Computed values

## RhCuCsF6 [Imma]
DFT (r2SCAN) results
electron mass (along c): 8.1 m_e
electron mass (along a): 10 m_e
electron mass (along b): 15 m_e

## Y2TaNbGe2 [P-4m2]
DFT (r2SCAN) results
calculated band gap with spin-orbit coupling: 0.00 eV

## Ir4NbY2Ge3 [P-4m2]
DFT (r2SCAN) results
states at Fermi level with spin-orbit coupling: 0.52 per eV per atom

## CrMn3S8 [R-3m]
r2SCAN+rVV10 results
volume: 18.3 Å³/atom

## Sn4Pd2Y3 [C2/m]
DFT (r2SCAN) results
mean Bader basin volume (Y): 16.9 Å³
mean Bader basin volume (Pd): 23.9 Å³
mean Bader basin volume (Sn): 29.3 Å³

## Pd6Ca8Sr [R-3]
DFT (r2SCAN) results
plasma frequency: 2.89 eV
rms Fermi velocity: 4.54 ×10⁵ m/s
resistivity times mean free path: 27.7 ×10⁻¹⁶ Ω m²
lowest plasma frequency: 2.73 eV
highest plasma frequency: 3.18 eV
resistivity times mean free path along best axis: 23.4 ×10⁻¹⁶ Ω m²

## NiPbKF6 [P312]
r2SCAN+U results
hole mass (in the ab plane): 4.9 m_e

## RbNa2Ag3As2 [R-3m]
r2SCAN+SOC results
valence spin splitting: 0.00 meV
valence spin splitting coefficient α: 0.00 eV Å
conduction spin splitting: 0.00 meV
conduction spin splitting coefficient α: 0.00 eV Å

## Li2Ba4Cd3P6 [Cmcm]
r2SCAN+rVV10 results
formation energy: -0.98 eV/atom

## ZnHf2N [Cmcm]
DFT (r2SCAN) results
electrons per atom (filled shells, Hf 5d): 3.0
band centre from the Fermi level (filled shells, Hf 5d): -2.95 eV
electrons per atom (filled shells, Zn 3d): 9.9
band centre from the Fermi level (filled shells, Zn 3d): -7.40 eV
electrons per atom (filled shells, N 2p): 4.0
band centre from the Fermi level (filled shells, N 2p): -5.80 eV

## ZrTlF5 [P21/c]
DFT (r2SCAN) results
r2SCAN gap without the coupling: 5.20 eV

## ScHfPt2 [Cmcm]
DFT (r2SCAN) results
volume: 18.1 Å³/atom

## Ir6Ni5W [Immm]
DFT (r2SCAN) results
nearest neighbours (Ni–Ir): 2.57 Å
nearest neighbours (W–Ir): 2.63 Å

## Ag2Rh2Ba7 [P-1]
DFT (r2SCAN) results
mean Bader basin volume (Ba): 35.9 Å³
mean Bader basin volume (Rh): 41.3 Å³
mean Bader basin volume (Ag): 45.7 Å³

## V3Zn2MgO8 [C2/m]
r2SCAN+U results
elastic constant (C11): 275 GPa
elastic constant (C12): 131 GPa
elastic constant (C13): 112 GPa
elastic constant (C22): 277 GPa
elastic constant (C23): 129 GPa
elastic constant (C33): 313 GPa

## La6Sb3As2P [C2/m]
r2SCAN+rVV10 results
plasma frequency: 0.95 eV
rms Fermi velocity: 4.01 ×10⁵ m/s
resistivity times mean free path: 228 ×10⁻¹⁶ Ω m²
lowest plasma frequency: 0.89 eV
highest plasma frequency: 0.99 eV
resistivity times mean free path along best axis: 214 ×10⁻¹⁶ Ω m²